PET-MAD-S 1.6+D3(BJ) (machine-learned potential) gives ZnCdSn2P2As2 (C2) a ΔEf of -0.21 eV atom⁻¹.

DFT-HSE06 gives orthorhombic Fe2InB2 (Cmmm, orthorhombic) a ΔEf of 0.13 eV atom⁻¹.